Calculated properties

We ran r2SCAN meta-GGA on Ti2Ga (space group P6_3/mmc) (remark: metallic, and in good metals electrons carry most of the heat) and found that its ratio of bulk to shear moduli (K/G) is 1.67, its P-wave velocity VP is 6.14 km/s, its transverse wave speed cT is 3.54 km/s, its mean acoustic wave velocity is 3.93 km/s, its θD is 463 K and its κL,min is 1.2 W/mK. We ran r2SCAN+rVV10 on C14H8N2 (space group C2/c) and found that its valence-band separation Ev1 − Ev2 is 0.00 eV. When NiAgAu (space group P4/nmm) is calculated with r2SCAN meta-GGA, the imaginary part of the interband dielectric function at 3 eV is 7.7 and the imaginary part of the interband dielectric function at 5 eV is 5.1. We ran r2SCAN meta-GGA on ThRh (space group Cmcm) and found that its ρλ along the worst axis is 16.7 ×10⁻¹⁶ Ω m². When Zr6IrPd (space group I4/mmm) is calculated with r2SCAN meta-GGA, the bulk modulus B0 is 122 GPa. When FrCoF6 (space group P-1) is calculated with r2SCAN+U, the average Bader charge of Fr is 1.00 e, the average Bader charge of Co is 2.14 e and the average Bader charge of F is -0.52 e. When Mo2OF8 (space group C2/m) is calculated with r2SCAN+U+rVV10, the energy above the convex hull is 76 meV atom⁻¹ and the density ρ is 3.66 g/cm^3. When Hf4InN (space group P2/m) is calculated with r2SCAN meta-GGA, the average atomic basin volume of hafnium from Bader analysis is 18.8 Å³, the average atomic basin volume of indium from Bader analysis is 25.6 Å³ and the average atomic basin volume of nitrogen from Bader analysis is 11.8 Å³. We ran r2SCAN meta-GGA on Sc2Zn2Ga3 (space group Cmcm) and found that its average volume per atom is 17 Å³ per atom. We ran r2SCAN+rVV10 shifted to the HSE06 gap on K4ZrS4 (space group P-1) and found that its refractive index at 589 nm at 40° to the c axis is 1.94, its refractive index at 589 nm for light polarized at 21° to b is 1.96 and its n (λ = 589 nm, E at 23° to a) is 1.98. When Cu3Fe2(SeO3)6 (space group P2_1/c) is calculated with r2SCAN+U, the Fe-site Vzz is 2.19 ×10²¹ V/m² and the Fe quadrupolar asymmetry parameter ηQ is 0.52. We ran r2SCAN+rVV10 on KIn3Br4 (space group P2/c) and found that its K 3p electron count per atom (filled states) is 6.0, its mean energy of the filled potassium 3p states measured from the valence band edge is -13.54 eV, its In 5s electron count per atom (filled states) is 1.8, its mean energy of the filled indium 5s states measured from the valence band edge is -2.96 eV, its In 5p electron count per atom (filled states) is 1.0 and its Br 4p electron count per atom (filled states) is 5.4. We ran r2SCAN meta-GGA on LaRhAl6 (space group P4/mmm) and found that its reflectivity for light of wavelength 450 nm is 54 %, its reflectivity for light of wavelength 550 nm is 55 %, its reflectivity for light of wavelength 633 nm is 57 % and its reflectivity for light of wavelength 650 nm is 57 %. When NpNiSi3 (space group I4mm) is calculated with r2SCAN meta-GGA, the Js is 0.58 T and the spin polarization ratio at the Fermi level is 45 %. When MoPt2Si3 (space group Pmc21) is calculated with r2SCAN meta-GGA, the average interband ε₂ between 800 and 2500 nm is 9.6. We ran r2SCAN+rVV10 on C10H12CoN6O6 (space group C2/c) and found that its N 2p electron count per atom (filled states) is 3.5, its mean energy of the filled nitrogen 2p states measured from the valence band edge is -5.45 eV, its H 1s electron count per atom (filled states) is 0.5 and its mean energy of the filled hydrogen 1s states measured from the valence band edge is -7.68 eV.